First-principles data

Calculations on 2H-aluminium nitride with r2SCAN for the defects, against the other code's G0W0 band edges yield a p-type doping limit above G0W0's valence-band top of 0.85 eV and a n-type doping limit below G0W0's conduction-band bottom of -0.06 eV. Calculations on AlSbTeZn (R3m) with r2SCAN+rVV10 for the defects, against the other code's G0W0 band edges yield a p-type doping limit above G0W0's valence-band top of 0.53 eV and a n-type doping limit below G0W0's conduction-band bottom of 0.51 eV.